Calculated properties

[GGA-PBEsol] zinc-blende gallium mononitride: mean electronic relative permittivity = 5.942; vs observed: electronic permittivity 5.35 (zinc blende, single crystal, 300 K)